DFT results

| Compound | System | Functional | Remark | Result |
|---|---|---|---|---|
| hydroxylated m-HfO$_2$($\bar{1}$11) surface (OH coverage: 2.3 nm⁻² terminal, 2.3 nm⁻² bridging) | band of the O-H stretch of OH bonded to Hf (3 modes per cell) at the reacting site before the step O-H* + HfI4 → O-HfI3* + HI, 1.3 nm² cell | r2SCAN+rVV10 | not checked against measurements | infrared intensity (per cell, field normal to the surface) 37 km/mol |
| Si(100)-(2×1), with one OH and one H on each dimer, and every OH on the same side of the row | band of the N-C stretch of CH3 bonded to N (mixed with the C-C stretch of CH3 bonded to C; the lower in wavenumber of 2 such; 3 modes per cell) at the reacting site after the step O-H* + Hf(NEtMe)4 → O-Hf(NEtMe)3* + HNEtMe, 1.2 nm² cell | rev-vdW-DF2 | not checked against measurements; the product may have lower forms | infrared intensity (per cell, field normal to the surface) 4.4 km/mol |
| H-terminated Ge(110) (apart from the reaction site) | band of the umbrella of SiH3 bonded to Ge (one mode per cell) at the reacting site before the step SiH3* → SiH* + H2(g) (at two bonded surface atoms (Ge-SiH3 and Ge-H)), 1.4 nm² cell | rev-vdW-DF2 | not checked against measurements | infrared intensity (per cell, field normal to the surface) 100 km/mol |
| AlN(0001) surface with 75% of the surface Al sites terminated by NH$_2$ and 25% by NH$_3$ | band of the wag of NH2 bonded to Al (mixed with the rock of NH2 bonded to Al; motion of the slab's own bonds; the highest in wavenumber of 3 such; one mode per cell), 1.0 nm² cell | rev-vdW-DF2 | not checked against measurements; the slab has an unscreened polarization field | infrared intensity (per cell, field normal to the surface) 8.8 km/mol |
| NH$_2$/NH-terminated β-Si$_3$N$_4$(0001) (6.0 NH$_2$ nm⁻², 6.0 NH nm⁻²) | band of the N-H stretch of hydrogen-bonded NH2 bonded to Hf and Si (one mode per cell) at the reacting site after the step N-H* + Hf(OMe)4 → N-Hf(OMe)3* + MeOH, 1.5 nm² cell | rev-vdW-DF2 | not checked against measurements; the product may have lower forms | infrared intensity (per cell, field normal to the surface) 29 km/mol |
| Pt(111), with a quarter layer of O in fcc hollows (2×2) | band of the symmetric Pt-O stretch of O bonded to three Pt (4 modes per cell), 1.1 nm² cell | rev-vdW-DF2 | not checked against measurements | infrared intensity (per cell, field normal to the surface) 11 km/mol |
| OH-terminated α-cristobalite SiO$_2$(101) with 4.9 single Si-OH groups per nm² | band of the umbrella of CH3 bonded to N (4 modes per cell) at the reacting site after the step O-H* + HfCp(NMe2)3 → O-Hf(C5H5)(NMe2)2* + HNMe2, 1.6 nm² cell | rev-vdW-DF2 | not checked against measurements; the product may have lower forms | infrared intensity (per cell, field normal to the surface) 0.4 km/mol |
| fluorinated bixbyite In2O3(111), with 10.1 F per nm² | band of the In-F stretch of F bonded to two In (4 modes per cell), 1.8 nm² cell | rev-vdW-DF2 | not checked against measurements; one of several forms of this termination; less sure, as it couples to atoms that were held | infrared intensity (per cell, field normal to the surface) 64 km/mol |
| H-passivated Si$_{0.5}$Ge$_{0.5}$(100)-2×1 surface with one H atom per dimer atom | band of the bend of SiH bonded to three Ge (2 modes per cell) at the reacting site before the step Si-H* + HfCl4 → Si-HfCl3* + HCl, 1.2 nm² cell | DFT-PBEsol | not checked against measurements; one random arrangement of the alloy | infrared intensity (per cell, field normal to the surface) 0.2 km/mol |
| zinc-blende ZnS(110), with one H2S for each top Zn, a third of them split into SH and H | band of the S-H stretch of SH bonded to Zn (the lower in wavenumber of 2 such; one mode per cell), 1.2 nm² cell | DFT-PBEsol | not checked against measurements; rough, from few k-points | infrared intensity (per cell, summed over both in-plane directions) 640 km/mol |